Simulation summary

clean InAs(110) slab, etch step *InF2 + F2(g) → *InF2-F + F (on 1 As and 1 In) (F2 splitting its F-F bond; once the site has reacted with 2 F2), lateral cell area of 1.57 nm² | r²SCAN+rVV10 | d(In–F) of the new bond in the product 1.95 Å